PdAu₂Ga₈ [C2/m, #12] was studied in DFT (r2SCAN), where its 4d orbital population per Pd atom (occupied states) equals 9.2, its DOS-weighted average of E − E_F over occupied Pd 4d states equals -4.14 eV, its 5d orbital population per Au atom (occupied states) equals 9.5, its DOS-weighted average of E − E_F over occupied Au 5d states equals -5.62 eV, its 4s orbital population per Ga atom (occupied states) equals 1.2 and its DOS-weighted average of E − E_F over occupied Ga 4s states equals -6.09 eV.
La₂Pd₄AlSn [P3̄m1, #164] was studied in DFT (r2SCAN), where its minimum palladium–aluminum bond distance d_min equals 2.69 Å, its minimum palladium–tin bond distance d_min equals 2.73 Å and its minimum lanthanum–palladium bond distance d_min equals 3.00 Å.
Within r²SCAN shifted to the HSE06 gap, Tl₂U₃NpO₁₂ [R3̄m, #166] is found to have a RI at 589 nm (polarization ⊥ c) of 2.04 and a refractive index for 589 nm light polarised parallel to the c-axis of 2.13.
Rb₄Pa₃Si₄O₁₇ [C2/m, #12] was studied in hybrid DFT (HSE06), where its calculated minimum direct energy gap equals 0.45 eV.